Calculated properties

Ca$_2$Fe$_3$O$_8$ [P-1], (-111)-oriented surface, O termination above O and O, from the bulk band edges by HSE06 -> electron affinity 5.20 eV